| crystal | space group | case | method | remark | formation energy [eV] |
|---|---|---|---|---|---|
| Bi3SbS2Te4 | P1 | neutral interstitial H, 30-atom supercell, referenced to the pure elements | r2SCAN+D3(BJ) | - | 0.9 |
| SnIn2CuAu2 | R3m | neutral interstitial O, 24-atom supercell, referenced to the pure elements | HSE06 | doubtful: it includes the strain energy of another functional's geometry | -0.4 |
| In5Al3As8 | Pm | neutral In vacancy (site 2 of 5), 32-atom cell, from the pure elements | LDA | doubtful: it includes the strain energy of another functional's geometry | 3.5 |
| CuNbSe2 | P63mc | neutral interstitial H, 32-atom supercell, referenced to the pure elements | HSE06 | doubtful: it includes the strain energy of another functional's geometry | 1.0 |
| Ga5InP2As4 | Cm | neutral Ga-on-As antisite defect (site 2 of 4), 36-atom supercell, referenced to the pure elements | PBEsol | - | 1.6 |
| ordered PbS0.125Se0.75Te0.125 | Cmmm | neutral Te-on-Pb antisite defect (next to 6 Se), 32-atom supercell, referenced to the pure elements | LDA | doubtful: it includes the strain energy of another functional's geometry | 2.0 |
| Rh5Sn | Cmmm | neutral Sn vacancy, 36-atom cell, Rh-rich | LDA | doubtful: it includes the strain energy of another functional's geometry | 3.3 |
| Sn5RhLa | P4/mmm | neutral Rh-on-La antisite defect, 28-atom supercell, referenced to the pure elements | optB86b-vdW | doubtful: it includes the strain energy of another functional's geometry | 2.6 |
| SrMgInAl2 | Imm2 | neutral O interstitial, 25-atom cell, from the pure elements | HSE06 | doubtful: it includes the strain energy of another functional's geometry | -3.8 |
| Ti2TaRu6Al3 | P-3m1 | neutral Ru vacancy (next to 4 Al and 4 Ti), 36-atom cell, from the pure elements | PET-OMat-S (machine-learned potential) | - | 2.4 |
| CdSb6S8I4 | P-1 | neutral S interstitial, 38-atom cell, from the pure elements | r²SCAN | doubtful: it includes the strain energy of another functional's geometry | 0.9 |
| AcHgO6I | P312 | neutral Hg interstitial, 27-atom cell, from the pure elements | SevenNet-0 (machine-learned potential) | - | 1.9 |